{"compound": "Co3Mn2Si", "space_group": "P63/mmc", "method": "SOGGA", "formation energy per atom [eV atom⁻¹]": -0.19}
{"compound": "Sr2IrPtGa4", "space_group": "Amm2", "method": "r2SCAN meta-GGA", "formation energy per atom [eV atom⁻¹]": -0.73}
{"compound": "Co4Cu3Pd", "space_group": "P-6m2", "method": "OFR2", "formation energy per atom [eV atom⁻¹]": 0.13}
{"compound": "PdY3Zn2", "space_group": "P4/mmm", "method": "HSE06 hybrid DFT", "remark": "doubtful: it includes the strain energy of another functional's geometry", "formation energy per atom [eV atom⁻¹]": -0.62}
{"compound": "CoMnRu3", "space_group": "I4mm", "method": "r2SCAN meta-GGA", "remark": "not the ground state", "formation energy per atom [eV atom⁻¹]": 0.14}
{"compound": "AlCHf3", "space_group": "Cmcm", "method": "r2SCAN-L", "remark": "doubtful: it includes the strain energy of another functional's geometry", "formation energy per atom [eV atom⁻¹]": -0.68}
{"compound": "AuCa2Ge2", "space_group": "C2/m", "method": "r2SCAN meta-GGA", "formation energy per atom [eV atom⁻¹]": -0.77}
{"compound": "CuPt6Zr", "space_group": "P4/mmm", "method": "HSE06 hybrid DFT", "remark": "doubtful: it includes the strain energy of another functional's geometry", "formation energy per atom [eV atom⁻¹]": -0.72}
{"compound": "Cs2F5Fe", "space_group": "P4/mmm", "method": "GGA-PBEsol", "formation energy per atom [eV atom⁻¹]": -2.56}
{"compound": "AuCuY2", "space_group": "Pmc21", "method": "PET-MAD-S 1.6 (machine-learned potential)", "formation energy per atom [eV atom⁻¹]": -0.61}
{"compound": "AuKO8Se2", "space_group": "P-1", "method": "HSE06 hybrid DFT", "remark": "doubtful: it includes the strain energy of another functional's geometry", "formation energy per atom [eV atom⁻¹]": -0.69}
{"compound": "C2Si3", "space_group": "Imma", "method": "LAK", "remark": "doubtful: it includes the strain energy of another functional's geometry", "formation energy per atom [eV atom⁻¹]": 0.44}
{"compound": "ordered MoS0.5Se0.5Te", "space_group": "P3m1", "method": "r2SCAN+SOC", "remark": "doubtful: it includes the strain energy of another functional's geometry", "formation energy per atom [eV atom⁻¹]": -0.53}
{"compound": "Cd5Sc4Ta", "space_group": "P4/mmm", "method": "MACE-MPA-0 (machine-learned potential)", "formation energy per atom [eV atom⁻¹]": -0.10}
{"compound": "ordered YSn0.75Si1.25", "space_group": "C2", "method": "GGA-PBEsol", "formation energy per atom [eV atom⁻¹]": -0.48}
{"compound": "CrNi3S4", "space_group": "P-43m", "method": "GGA-PBEsol", "formation energy per atom [eV atom⁻¹]": -0.59}
{"compound": "CaAu2Se2", "space_group": "P-3m1", "method": "PBEsol+D3(BJ)", "remark": "doubtful: it includes the strain energy of another functional's geometry", "formation energy per atom [eV atom⁻¹]": -0.57}
{"compound": "Ni2Pt7", "space_group": "Fmmm", "method": "GGA-PBEsol", "formation energy per atom [eV atom⁻¹]": -0.04}
{"compound": "Pd8W", "space_group": "I4/mmm", "method": "MACE-MPA-0 (machine-learned potential)", "formation energy per atom [eV atom⁻¹]": -0.11}
{"compound": "PbMnWO6", "space_group": "P312", "method": "GGA-PBEsol", "formation energy per atom [eV atom⁻¹]": -1.88}
{"compound": "Sb4V5", "space_group": "I4/m", "method": "r2SCAN meta-GGA", "formation energy per atom [eV atom⁻¹]": -0.17}
{"compound": "PdSc5Sn4", "space_group": "P4/mmm", "method": "r2SCAN+SOC", "remark": "doubtful: it includes the strain energy of another functional's geometry", "formation energy per atom [eV atom⁻¹]": -0.64}
{"compound": "NTi4", "space_group": "Cmce", "method": "MACE-MPA-0 (machine-learned potential)", "formation energy per atom [eV atom⁻¹]": -0.78}
{"compound": "PbS5Sr4", "space_group": "I4/mmm", "method": "SevenNet-l3i5 (machine-learned potential)", "formation energy per atom [eV atom⁻¹]": -1.83}
{"compound": "AlIn2N7Sc4", "space_group": "I4mm", "method": "MACE-MPA-0 (machine-learned potential)", "formation energy per atom [eV atom⁻¹]": -1.15}
{"compound": "Fe2Mn4Ni3Pt", "space_group": "P4mm", "method": "GGA-PBEsol", "formation energy per atom [eV atom⁻¹]": 0.05}
{"compound": "Pt2Ta", "space_group": "Fd-3m", "method": "DFT-LDA", "remark": "doubtful: it includes the strain energy of another functional's geometry", "formation energy per atom [eV atom⁻¹]": -0.25}
{"compound": "AlFeTi", "space_group": "I4mm", "method": "SevenNet-l3i5 (machine-learned potential)", "remark": "doubtful: it relaxed to a cell whose proportions differ from the given one's by over 8%", "formation energy per atom [eV atom⁻¹]": -0.50}
{"compound": "Ge2HgPd8", "space_group": "C2/m", "method": "HSE06 hybrid DFT", "remark": "doubtful: it includes the strain energy of another functional's geometry", "formation energy per atom [eV atom⁻¹]": -0.51}
{"compound": "WV2CrN4", "space_group": "Cmmm", "method": "optPBE-vdW", "formation energy per atom [eV atom⁻¹]": -0.66}
{"compound": "Ti5W", "space_group": "P6/mmm", "method": "MACE-MPA-0 (machine-learned potential)", "formation energy per atom [eV atom⁻¹]": 0.09}
{"compound": "AlIrMgRh", "space_group": "F-43m", "method": "SOGGA", "formation energy per atom [eV atom⁻¹]": -0.69}